Calculations on an O atom (bonded to 1 Ga and 2 Zn; 3.83 Å from the defect) at interstitial H (charge -1; as a hydroxyl; nearest metals Zn at 2.4 Å, Zn at 2.4 Å, Zn at 2.6 Å, Zn at 2.7 Å and In at 2.7 Å) in amorphous oxide with a metal composition of In:Ga:Zn = 1:3:6 with r2SCAN (remark: not checked against measurements; a learned potential made the glass; it may ionize in a larger cell; metals trap two of the electrons, and in HSE06 such forms are almost never as stable as charge +1; without the cell's charged background, about 0.2 eV higher per unit of positive charge; with the core hole its sign may differ) yield an initial-state O 1s binding-energy shift (relative to its element's mean in the defect-free film) of -0.31 eV and an initial-state O 1s binding-energy shift (relative to the same atom without the defect) of 0.04 eV. With binary-encounter-Bethe (BEB) theory on Hartree-Fock orbitals with an ωB97M-V threshold, we obtain for gaseous In(NHMe) (name: (methylamido)indium) (remark: not checked against measurements) an electron-impact ionization rate coefficient (Maxwellian electrons, kT = 2 eV) of 8.1e-16 m³/s, an electron-impact ionization rate coefficient (Maxwellian electrons, kT = 3 eV) of 4.4e-15 m³/s, an electron-impact ionization rate coefficient (Maxwellian electrons, kT = 5 eV) of 2.1e-14 m³/s and an electron-impact ionization rate coefficient (Maxwellian electrons, kT = 10 eV) of 8.3e-14 m³/s. Calculations on intact adsorbed MoO2Cl2 on amorphous HfO₂ with a surface OH density of 6.7 nm⁻² (surface concentration Γ = 0.84 nm⁻²) with r2SCAN on r2SCAN+rVV10 geometries (remark: one small patch, and a learned potential made the glass) yield a shift of the vacuum level by the adsorbate (relative to the adsorbate-free surface) of 0.82 eV. With harmonic transition-state theory on rev-vdW-DF2, we obtain for breakdown of SiClCH₃ already adsorbed on molybdenum (110) into CH₃* and SiCl* (remark: this method missed its lab check on barriers) a log10 of the forward rate constant in s⁻¹ (200 °C) of 9.5, a log10 of the forward rate constant in s⁻¹ (300 °C) of 10.0, a log10 of the forward rate constant in s⁻¹ (400 °C) of 10.4 and a log10 of the backward rate constant in s⁻¹ (300 °C, per site at unit coverages) of 2.6. Calculations on the polar dissociation of an isolated SnCl₂(NH₂)₂ molecule to SnCl₂(NH₂)⁺ and NH₂⁻ by electron impact with CCSD(T)//ωB97X-D3(BJ) (remark: not checked against measurements) yield a thermochemical threshold energy at 0 K of 10.38 eV. With HSE06 on r2SCAN+rVV10 geometries, we obtain for t-phase ZrO₂ (P42/nmc) with 12.5% Ga (cation-site basis) and 3.12% compensating O vacancies (O-site basis) (epitaxial constraint: polar phase (111), biaxial strain -2%, orientation of lowest energy for this phase, 1 SQS, Zr₂₈Ga₄O₆₂) (remark: not checked against measurements; the tetragonal cell is distorted, and is tetragonal only on average) a calculated band gap (counting any defect levels) of 5.36 eV. Calculations on B on Zn's site in ZnInGaO4 (R3m) with r2SCAN with HSE06 band edges (remark: a further charge may be stable; this method missed its lab check) yield a highest stable charge of 1 e and a lowest stable charge of 0.00 e. Calculations on interstitial O in amorphous In-Ga-Zn-O with an In:Ga:Zn atomic ratio of 1:2:1 (at a site where it rests at charge 0 as a peroxide ion, with O bonded to Zn at 2.04 Å, Zn at 2.04 Å, Zn at 2.05 Å, and O bonded to Ga at 2.01 Å, In at 2.20 Å, Fermi level at the conduction band minimum, against ½O2) with DD-PBE0 (remark: a learned potential made the glass; not checked against measurements, and a related check on crystals missed; one site in one model; includes a lasting rearrangement of the glass) yield a formation energy (charge -2) of -2.39 eV. With RPBE//r2SCAN+rVV10, we obtain for the etch step (*O)3Si(OH) + HF(g) → (*O)3SiF + H2O(g) (HF replacing OH) on a-SiO₂ with 2.1 OSiMe3/nm² and 2.1 OH/nm² (reacting Si initially has O nearest neighbors at 1.60, 1.61, 1.62 and 1.65 Å and loses its bond to the one at 1.62 Å, 1.45 nm² cell) (remark: r2SCAN+rVV10 missed its lab check on barriers; one patch of a glass that a learned potential made; one site of one small amorphous model) an activation barrier (from the adsorbed state) of 1.23 eV, a transition-state energy (relative to the separated reactants) of 1.06 eV and a reverse barrier (from the adsorbed products) of 1.46 eV. Calculations on the reaction TaCl₅(g) + SiH₂Cl₂(g) → Ta(SiHCl₂)Cl₄(g) + HCl(g) with r2SCAN-D4//ωB97X-D3(BJ) (remark: not checked against measurements) yield an activation enthalpy at 298 K (from separated reactants, singlet path) of 138.6 kJ/mol. With r2SCAN-D4/SMD//B3LYP-D4 with 12 explicit outer waters, we obtain for the aqueous half-reaction [Cu(C3H4N2)2(H2O)4]²⁺ + e⁻ ⇌ [Cu(C3H4N2)2]⁺ + 4 H2O (ligand, in any protonation state: pyrazole) (remark: the method's mean absolute error on like measurements is 0.30 V) a standard reduction potential vs SHE of 0.18 V. Calculations on Si–N bond cleavage by HF together with H₃O⁺ in the silicon nitride cluster model Si(NH₂)₃-NHSi(OH)₃ in aqueous solution (1 M pre-complexed etchant, +3 explicit H2O, associative route) with PBE0-D3(BJ)/SMD//B3LYP-D4 (remark: this method missed its lab check) yield a Gibbs energy of the reactant complex relative to the separated reactants (25 °C) of -38.9 kJ/mol, a Gibbs energy of the first transition state relative to the separated reactants (Si-F forms, 25 °C) of -23.0 kJ/mol, a Gibbs energy of the first intermediate relative to the separated reactants (adduct, 25 °C) of -116.5 kJ/mol, a Gibbs energy of the second transition state relative to the separated reactants (Si-O forms, 25 °C) of -60.8 kJ/mol, a Gibbs energy of the second intermediate relative to the separated reactants (adduct, 25 °C) of -74.7 kJ/mol and a Gibbs energy of the third intermediate relative to the separated reactants (adduct, 25 °C) of -91.4 kJ/mol. Calculations on gaseous SiEtCl2 (name: dichloro(ethyl)silicon) with binary-encounter-Bethe (BEB) theory on Hartree-Fock orbitals with an ωB97M-V threshold (remark: not checked against measurements) yield a total electron-impact ionization cross section at 70 eV of 14.4 Å², a total electron-impact ionization cross section at 100 eV of 13.9 Å², a total electron-impact ionization cross section at 200 eV of 10.7 Å², a total electron-impact ionization cross section at 500 eV of 6.15 Å² and a total electron-impact ionization cross section at 1000 eV of 3.69 Å². With rev-vdW-DF2, we obtain for the band of the Mg-O stretch of OH bonded to three Mg (2 modes per cell) at the reacting site after the step O-H* + MoO2Cl2 → O-MoO2Cl* + HCl on hydroxylated MgO(111), with 13.1 bridging OH per nm² (0.9 nm² surface cell) (remark: such values missed their lab check in r2SCAN+rVV10; the product may have lower forms; less sure, as it couples to atoms that were held) a harmonic wavenumber (intensity-weighted mean) of 470 cm-1. Calculations on tetragonal (P42/nmc) ZrO2 with Tb on 6.25% of the cation sites and compensating vacancies on 1.56% of the O sites (stress-free, one quasi-random Zr30Tb2O63 cell) with r2SCAN (remark: the same calculation in r2SCAN+rVV10 missed its lab check) yield a mean static permittivity (at fixed strain) of 47.4, a lowest principal static permittivity (at fixed strain) of 20.8, a middle principal static permittivity (at fixed strain) of 59.1 and a highest principal static permittivity (at fixed strain) of 62.4. Calculations on rutile TiO2 with 2 Al for Ti and 1 O vacancy in 8 formula units (lowest arrangement found, (101) film strained 50% of the way to the lattice of IrO2, space group P1) with r2SCAN+rVV10 (remark: not checked against measurements) yield an effective coordination number of Ti of 5.4, a largest displacement of Ti from its ideal site of 0.44 Å and a largest displacement of O from its ideal site of 0.28 Å. With r2SCAN, we obtain for an O monovacancy complexed with Al on the Si site in sinoite (disilicon dinitride oxide) (charge +1, atom: N with 2 Si at 1.70 to 1.71 Å and 1 Al at 1.75 Å, 1.7 Å from the defect) (remark: the vacancy's electrons may be shared out unevenly) a Bader charge of N (ground state) of -2.32 e and a change in the Bader charge of N (from the perfect crystal) of -0.01 e. Calculations on wurtzite AlN co-doped with Mg (4.17% of cation sites) and Sn (4.17% of cation sites) (stress-free, Al₄₄Mg₂Sn₂N₄₈ SQS supercell, one configuration) with r2SCAN+rVV10 (remark: this method missed its lab check) yield an electromechanical coupling kt² of 7.2 %. Calculations on Tl interstitial in a-Pd₇₈Cu₆Si₁₆ (relaxation started from the biggest holes in the network, averaged over sites) with r2SCAN (remark: this method missed its lab check; a learned potential made the glass; single hops understate the barrier to diffusion) yield a barrier of the easiest single hop of 0.95 eV. With rev-vdW-DF2, we obtain for CH₃C(CH₂)O* dissociation to CH₃C(CH)O* + H* on the TiN(100) surface exposing both N and Ti a C-H distance in the transition state (breaking bond) of 1.57 Å, a magnitude of the transition state's imaginary frequency (rigid slab) of 631 cm-1, a net Bader charge on the adsorbate in the transition state of -0.68 e and a zero-point correction to the forward barrier of -0.12 eV. Calculations on an O atom (bonded to 3 In and 1 Zn; 3.15 Å from the defect) at interstitial H (charge +1; as a hydroxyl; nearest metals Zn at 2.3 Å, Zn at 2.4 Å, In at 2.4 Å, Zn at 2.4 Å and In at 2.8 Å) in amorphous In-Zn oxide (In:Zn = 1:2) with HSE06 on r2SCAN geometries (remark: such values missed their lab check; a learned potential made the glass) yield a quadrupole coupling C_Q of ¹⁷O of -2.40 MHz. Calculations on the reaction [C4H10N]* + HfCp(NMe2)3 → NMe2* + [C4H10N]Hf(C5H5)(NMe2)2 (HfCp(NMe2)3 = (cyclopentadienyl)tris(dimethylamido)hafnium) at a full inhibitor layer of butylamine (bound by BuNH2 → C4H10N* + ½ H2; 6.1 per nm²), less one molecule per cell, on clean copper (111) surface (1.48 nm² supercell, gas pressure 10 Pa) with transition-state theory on optB88-vdW//r2SCAN+rVV10 (remark: not checked against measurements; a higher saddle may lie on the way; an inhibitor lifts off the surface, over an unknown barrier; from a constrained structure, not a true saddle; includes a rearrangement of the surface; the top may be a constrained point on the way into the layer; with estimated vibrations) yield a log10 of the rate constant of the reaction from the adsorbed state in s⁻¹ (250 °C) of -11.3. Calculations on the {100}-microfaceted close-packed step (A step) on the (111) surface of nickel disilicide (NiSi₂) (fluorite-type, no reconstruction, one-trilayer-high step from the (113) vicinal surface, 5.5 Å wide terraces with full Si-Ni-Si termination, edge termination ranked third in stability by PBEsol at the midpoint of the chemical potential range, minimum coordination number 4 (on Ni), Si-deficient by 1 atom per period with respect to the crystal and its terraces, at the Ni site with coordination number 7 within 2.80 Å) with PBEsol yield an outward displacement from the bulk site (normal to the vicinal surface) of -0.08 Å, a mean change in its bond lengths from the bulk of -1.0 % and a centre of its occupied d states (relative to the Fermi level) of -3.23 eV. With ωB97M-V//ωB97X-D3(BJ), we obtain for the NH₂⁻ + WCl₃ fragmentation channel of gas-phase WCl₃(NH₂)⁻ (remark: not checked against measurements) a dissociation energy at 0 K of 4.94 eV. Calculations on the etch step (*Ge)2(*SiH)GeH + H2O2(g) → (*Ge)(*SiH)GeH(OH) + *Ge(OH) (H2O2 breaking the Ge-Ge back bond) on Si0.5Ge0.5(100)-(2×1), with one H on each dimer atom (1.22 nm² cell) with HSE06-D3(BJ)//r2SCAN+rVV10 (remark: not checked against measurements; one random arrangement of the alloy) yield an adsorption energy before reaction (negative if bound) of -0.27 eV and a reaction energy (from the separated reactants to the product, at the best site found) of -2.71 eV. Calculations on gaseous SiHF2Cl (name: chlorodifluorosilane) with r2SCAN-D4//ωB97X-D3(BJ) (remark: not checked against measurements; the ion is at best metastable) yield an anion vertical detachment energy of 2.44 eV. Calculations on the aqueous conversion of [HfCl2(H2O)5]²⁺ (distorted pentagonal bipyramidal, singlet) to [HfCl2(H2O)6]²⁺ (dodecahedral, singlet) (atom balance closed with H2O(liq)) with LC-ωPBE-D3(BJ)/SMD//B3LYP-D4 with no outer waters (remark: not checked against measurements) yield a standard Gibbs energy change at 25 °C of 2.8 kJ/mol. With optB86b-vdW on r2SCAN geometries, we obtain for Ag migration by the vacancy mechanism in Ti2N (P42/mnm) (on Ti's site, paired with a vacancy of Ti, rich limits set by the pure elements or spontaneous vacancies, ignoring other compounds) (remark: the same calculation in r2SCAN missed its lab check; diffusion in real samples may be far faster) an activation energy of diffusion with equilibrium vacancies (Ti-rich) of 5.57 eV and an activation energy of diffusion with equilibrium vacancies (N-rich) of 3.39 eV. With TASK, we obtain for O-vacancy defect near the interface between HfO₂ and Si(001) (in amorphous HfO₂, 5.3 Å from interface 1 (HfO₂ on the top Si(001) surface), site bonded to 3 Hf) (remark: one site in one model; one charge is only metastable; the glass itself may hold the carrier; the same calculation in HSE06 missed its lab check) a transition level above valence band of Si (+1/0) of 1.64 eV. With r2SCAN, we obtain for the stack of fcc copper (111) topped by Al₈Mo₃ (010) in its C2/m phase (bottom-to-top order, 16:1 surface-cell match, maximum strain 2.9%, 1° twist between close-packed rows of successive crystals) (remark: an idealized interface) an interlayer spacing (between the lower Cu and the upper Al8Mo3) of 2.15 Å, a shortest Cu-Al distance (between the lower Cu and the upper Al8Mo3) of 2.37 Å and a shortest Cu-Mo distance (between the lower Cu and the upper Al8Mo3) of 2.54 Å. Calculations on the reaction BC* → B* + C* on Al/Rh-terminated RhAl(110) with harmonic transition-state theory on rev-vdW-DF2 (remark: this method missed its lab check on barriers) yield a log10 of the forward rate constant in s⁻¹ (200 °C) of -2.1, a log10 of the forward rate constant in s⁻¹ (300 °C) of 0.6, a log10 of the forward rate constant in s⁻¹ (400 °C) of 2.5 and a log10 of the backward rate constant in s⁻¹ (300 °C, per site at unit coverages) of 6.6. With HSE06+rVV10 on r2SCAN+rVV10 geometries, we obtain for isolated Ca atom on substrate-free 1H-MoS₂ single layer with a through-thickness S divacancy, one S atom missing from each face at the same lateral site (adatom at its adsorption site, supercell with 79 sheet atoms) a highest filled level relative to the vacuum (on the atom's side) of -5.00 eV and a lowest empty level relative to the vacuum (on the atom's side) of -3.74 eV.